| crystal | theory | separation work [J m-2] | shortest distance across the interface [Å] | interface dipole [eV] |
|---|---|---|---|---|
| cubic KCl(110)/cubic LuNiSb(110) junction, coincidence cell 2 | r2SCAN+rVV10 | 0.986 | 2.65 | -2.50 |
| rhombohedral Ba₃W₂O₉(112̄0)/tetragonal KInTe₂(211) junction | r2SCAN+rVV10 | 0.576 | 2.22 | -1.91 |